DFT results

With our DFT code (PBE), we obtain for V Σ3(112) with two C a grain boundary energy of -0.397 J/m^2, a solute segregation energy of -0.372 eV per solute and a strengthening/embrittling energy (positive if embrittling) of -0.150 eV per solute.
Calculations on Σ5(310) W GB with two segregated B atoms with GGA-PBE yield a grain boundary energy of -2.16 J/m^2, a strengthening/embrittling energy (positive if embrittling) of -0.750 eV per solute, a segregation energy of the most weakly bound solute of -4.31 eV and a grain boundary expansion of 0.463 Å.
Calculations on Mo Σ5(210) with two B with VASP (PBEsol) yield a grain boundary energy of -3.26 J/m^2, an interfacial work of separation of 5.93 J/m^2 and a grain boundary expansion of 0.730 Å.
With GGA-PBE, we obtain for the Co Σ5(310) grain boundary co-doped with B and Ta a grain boundary energy of -0.906 J/m^2, an interfacial work of separation of 5.25 J/m^2, a segregation energy of the most weakly bound solute of -1.13 eV and a grain boundary expansion of 1.09 Å.
Calculations on Ag Σ5(310) with two C with our DFT code (PBE) yield a grain boundary energy of -1.91 J/m^2, an interfacial work of separation of 1.01 J/m^2 and a grain boundary expansion of 1.01 Å.
Calculations on Ru Σ7(21-30) GB + B + Zr with VASP (PBEsol) yield a grain boundary energy of -0.426 J/m^2, a strengthening/embrittling energy (positive if embrittling) of 0.240 eV per solute and a grain boundary expansion of 0.983 Å.
With VASP (PBEsol), we obtain for the V Σ5(310) grain boundary co-doped with B and C a grain boundary energy of -1.37 J/m^2, a solute segregation energy of -2.14 eV per solute and a strengthening/embrittling energy (positive if embrittling) of -1.40 eV per solute.
Calculations on the Σ7(21-30) grain boundary of ruthenium doped with two boron atoms with GGA-PBE yield a grain boundary energy of -0.198 J/m^2, a strengthening/embrittling energy (positive if embrittling) of -0.201 eV per solute, a segregation energy of the most weakly bound solute of -1.82 eV and a grain boundary expansion of 0.435 Å.
Calculations on the Y-doped Pd Σ11(113) grain boundary with VASP (PBEsol) yield a grain boundary energy of 0.235 J/m^2, a solute segregation energy of -0.317 eV per solute, a segregation energy of the most weakly bound solute of -0.317 eV and a grain boundary expansion of 0.719 Å.
Calculations on the Ir Σ5(310) grain boundary co-doped with Be and Zr with GGA-PBE yield a grain boundary energy of -0.532 J/m^2, an interfacial work of separation of 5.05 J/m^2, a segregation energy of the most weakly bound solute of -1.18 eV and a grain boundary expansion of 1.27 Å.
Calculations on the Al Σ5(210) grain boundary co-doped with Mg and Ni with GGA-PBE yield a grain boundary energy of -0.042 J/m^2, a solute segregation energy of -0.659 eV per solute, a segregation energy of the most weakly bound solute of -0.409 eV and a grain boundary expansion of 1.05 Å.